First-principles data

compound	case	functional	remark	result
Ga-site vacancy close to the interface of Si<sub>3</sub>N<sub>4</sub> on the polar Al<sub>0.25</sub>Ga<sub>0.75</sub>N faces	Al<sub>0.25</sub>Ga<sub>0.75</sub>N side of interface 2, the N-face (000-1) of Al<sub>0.25</sub>Ga<sub>0.75</sub>N facing Si<sub>3</sub>N<sub>4</sub>, 3.9 Å in, 4 N neighbours	hybrid DFT (HSE06)	one site in one model; a nearby site is lower; a lower state of another sort isn't counted; this method missed its lab check	transition level above valence band of Al0.25Ga0.75N (0/-1) 1.71 eV; transition level below conduction band of Al0.25Ga0.75N (0/-1) 2.01 eV; transition level above valence band of amorphous Si3N4 (0/-1) 1.28 eV; transition level below conduction band of amorphous Si3N4 (0/-1) 3.16 eV
Sn-substituted perovskite SrHfO<sub>3</sub> (2 Sn on Hf sites per 8 formula units)	one special quasirandom structure relaxed to zero stress, space group P21/m, pseudocubic a ≤ b ≤ c	DFT (PBEsol)	the same calculation in r2SCAN+rVV10 missed its lab check	soft-mode frequency along a 131 cm-1; soft-mode frequency along b 134 cm-1; soft-mode frequency along c 134 cm-1; soft-mode share of the ionic permittivity along a 0.22; soft-mode share of the ionic permittivity along b 0.14; soft-mode share of the ionic permittivity along c 0.11